At the LDA level, Nb2WMo [P4/mmm] shows a density of states within about 0.2 eV of the Fermi level of 0.573 states/eV per atom and a mean Fermi velocity of 7.684 10⁵ m/s.